First-principles data

the V3Cr4(11-20) surface (R3m) (6.1-Å-thick slab) was studied in r2SCAN+rVV10 (remark: doubtful: it includes the strain energy of another functional's geometry), where its γ_surf equals 3.63 J m⁻².